First-principles data

Within DFT-r2SCAN, TiW (space group P4/nmm) is found to have a size of the spin moment per titanium atom with spin-orbit interaction included of 0.55 Bohr magnetons and a net spin magnetic moment including spin–orbit interaction of 0.72 μB per formula unit.
La3AgGeS7 (space group P6_3) was studied in DFT-r2SCAN, where its shear modulus equals 33.3 GPa, its E equals 85.3 GPa, its Poisson ratio equals 0.28, its density equals 4.86 g/cm³, its K equals 64.9 GPa and its A^U equals 0.04. When it is measured, the density is 4.966 g/cm³ (hexagonal, X-ray density).
Within r2SCAN+rVV10 shifted to the HSE06 gap, C17H13F4NOS (space group P-1) is found to have a threshold energy for direct absorption of 1 per micrometer of 3.91 eV, a calculated onset energy in excess of the band gap E_g of 0.08 eV, a threshold energy for direct absorption of 10 per micrometer of 4.07 eV, a direct absorption coefficient at 589 nm of 0.00 per μm and an ideal PCE at 0.5 μm absorber thickness (direct transitions only) of 0.1 %.
Within DFT-r2SCAN, Ra2GdTaO6 (space group Fm-3m) is found to have an avg. Bader charge (Ra) of 1.62 e, an avg. Bader charge (Gd) of 2.12 e, an avg. Bader charge (Ta) of 2.99 e and an avg. Bader charge (O) of -1.39 e.
Within DFT-r2SCAN, ZrBeSi (space group P6_3/mmc) is found to have an interband ε_2 at 0.5 eV of 63, an interband ε_2 at 0.75 eV of 42, an interband ε_2 at 1 eV of 32, an interband ε_2 at 1.25 eV of 26, an interband ε_2 at 1.5 eV of 23 and an interband ε_2 at 2 eV of 21.
Ba3Fe2HfO9 (space group P-3m1) was studied in r2SCAN+U, where its magnetic moment per atom equals 0.53 μB per atom.
LaIr3Pt2 (space group P6/mmm) was studied in DFT-HSE06, where its calculated electronic band gap equals 0.00 eV.
Within r2SCAN+rVV10, PaTe3 (space group P2_1/m) is found to have a nearest-neighbour Te–Te distance of 3.00 Å and a minimum protactinium–tellurium bond distance d_min of 3.10 Å.
Within DFT-r2SCAN, Ti6FeAl2 (space group P-62m) is found to have an E_form of -0.24 eV/atom.
Y6IrAs2 (space group P-62m) was studied in r2SCAN+rVV10, where its magnetization equals 0.18 T and its spin polarization at the Fermi level equals 34 %.
CaCuCrTe3 (space group P21/m) was studied in r2SCAN+rVV10 shifted to the HSE06 gap, where its long-wavelength index of refraction equals 3.48, its electronic contribution to the dielectric constant equals 12.1, its refractive index n (λ = 589 nm) equals 3.49, its static electronic birefringence equals 0.234, its birefringence (λ = 589 nm) equals 0.770 and its threshold energy for direct absorption of 1 per micrometer equals 0.90 eV.
Within r2SCAN+rVV10, C18H13Cl2NO2 (space group P-1) is found to have an average Bader volume of C of 9.8 Å^3, an average Bader volume of H of 6.5 Å^3, an average Bader volume of O of 16.1 Å^3, an average Bader volume of N of 15.4 Å^3 and an average Bader volume of Cl of 30.9 Å^3.
CsICl6 (space group C2/c) was studied in r2SCAN+rVV10 shifted to the HSE06 gap, where its threshold energy for direct absorption of 1 per micrometer equals 3.13 eV, its calculated onset energy in excess of the band gap E_g equals 0.13 eV, its threshold energy for direct absorption of 10 per micrometer equals 3.19 eV, its direct absorption coefficient at 589 nm equals 0.00 per μm and its ideal PCE at 0.5 μm absorber thickness (direct transitions only) equals 3.0 %.
SrCu5Ge2 (space group Immm) was studied in DFT-r2SCAN, where its Sr 4d projected DOS at the Fermi level (states/eV per Sr atom) equals 0.44, its Cu 3d projected DOS at the Fermi level (states/eV per Cu atom) equals 0.12, its Ge 4s projected DOS at the Fermi level (states/eV per Ge atom) equals 0.040 and its Ge 4p projected DOS at the Fermi level (states/eV per Ge atom) equals 0.56.
KSr2Cd2Sb3 (space group Pnma) was studied in r2SCAN+rVV10, where its minimum cadmium–antimony bond distance d_min equals 2.83 Å, its minimum strontium–antimony bond distance d_min equals 3.31 Å and its minimum potassium–antimony bond distance d_min equals 3.41 Å.
Y4AsS2 (space group C2/m) was studied in DFT-r2SCAN, where its Re ε_r at 633 nm wavelength equals 0.73 and its imaginary part of the dielectric function at 633 nm equals 9.8.